DFT results

1. CH3CH2CHC* → CH3CHCHC* + H* on Si-terminated HfSi(210) (b < c < a): optB88-vdW//rev-vdW-DF2 (remark: not checked against measurements) ΔE of reaction with adsorbates at infinite separation 0.04 eV
2. the reaction CH3I* → CH3* + I* on Al-terminated NiAl(100): RPBE//rev-vdW-DF2 (remark: not checked against measurements) ΔE of reaction with adsorbates at infinite separation -2.28 eV
3. the reaction SiI3N(C(CH3)(NCH3))(CH3)* → SiI2N(C(CH3)(NCH3))(CH3)* + I* on Ni/Si-terminated NiSi(010) (axes b < a < c): optB88-vdW//rev-vdW-DF2 (remark: not checked against measurements; a lower, chelated state may have been missed) ΔE of reaction with adsorbates at infinite separation -1.56 eV
4. surface reaction cyclo[C(CH2)CHCHCHCH]* -> cyclo[C(CH2)CCHCHCH]* + H* on Si-terminated ZrSi2(021) (cell setting with c < a < b): optB88-vdW//rev-vdW-DF2 (remark: not checked against measurements) ΔE of reaction with adsorbates at infinite separation -0.47 eV
5. non-crystalline InGaZnO4, reaction Ga-O + NH3 → Ga-NH2 + H-O of one molecule with one Ga-O bond, lowest among the bonds of this kind examined: rev-vdW-DF2 on r2SCAN+rVV10 geometries (remark: the same calculation in r2SCAN+rVV10 missed its lab check on reaction energies; a learned potential made the glass; the search is unsure in glasses with a metal; the attacked bond doesn't fully break; includes a lasting rearrangement of the glass) E(product) − E(empty glass) − E(free molecule) 0.18 eV
6. Au(111) with 0.9 F per nm² on its terrace, etch step *AuF + *F → AuF2(g) (the Au is an adatom, and takes F from the terrace), 1.16 nm² cell: RPBE//r2SCAN+rVV10 (remark: not checked against measurements) reaction energy excluding product desorption -0.47 eV
7. clean Ge(001)-2×1, reaction In(CH3)3(g) → In(CH3)2* + CH3* (dissociative adsorption; the two halves go to the two atoms of one dimer) at whichever two nearby dimer atoms give the lowest path (bare Ge and bare Ge), 2.56 nm² cell: r2SCAN+rVV10 (remark: not checked against measurements) reaction energy relative to the separated reactants -2.45 eV, energy of reaction from isolated reactants to product, at the best site identified -2.51 eV
8. the reaction SiICH3* → SiCH3* + I* on Si-terminated C49-TiSi2(021) (axes a < c < b): optB88-vdW//rev-vdW-DF2 (remark: not checked against measurements) ΔE of reaction with adsorbates at infinite separation -0.67 eV
9. dissociation of adsorbed AlClF into AlCl* and F* on Al-terminated Ni2Al3(10-11): rev-vdW-DF2 (remark: this method puts whole depositions too far uphill) ΔE of reaction with adsorbates at infinite separation -0.31 eV
10. SiH4* dissociation into SiH3* + H* on the Ir(111) surface at an acac coverage of 1.9 nm⁻², 1.61 nm² cell, acac: acetylacetonate: optB88-vdW//rev-vdW-DF2 (remark: not checked against measurements; an adsorbed state may be short-lived; it may split as it lands; a bond is so stretched that an adsorbate may be little more than its pieces) ΔE of reaction with adsorbates at infinite separation -2.05 eV
11. amorphous TeO2, reaction Te-O + H2O → Te-OH + H-O of one molecule with one Te-O bond, at one 2.11 Å bond picked for a low transition state, with the attacked Te bonded to 4 O, and the leaving O to 2 Te at an angle of 125° to the bond: r2SCAN on r2SCAN+rVV10 geometries (remark: the same calculation in r2SCAN+rVV10 missed its lab check on reaction energies; a learned potential made the glass; other bonds change too) E(product) − E(empty glass) − E(free molecule) 0.23 eV
12. elementary step CF3C(O)CC(CF)O* + * → CF3C(O)CCO* + CF* on Rh(100): rev-vdW-DF2 (remark: not checked against measurements) ΔE of reaction with adsorbates at infinite separation -0.49 eV